First-principles data

| Formula | Symmetry | Case | Method | Result |
|---|---|---|---|---|
| ordered CaS₀.₈Se₀.₂ | C2/m | (110) slab, 7.6 Å film | hybrid DFT (HSE06) | ionization potential 5.17 eV |
| Mg14 Sn1 Y1 | Amm2 | Ag substitutional on Mg (AgMg) (site 4 of 7), 1 in 42 | HSE03 | mean density of states in a window of roughly ±0.4 eV centred on E_F 0.413 states/eV per atom |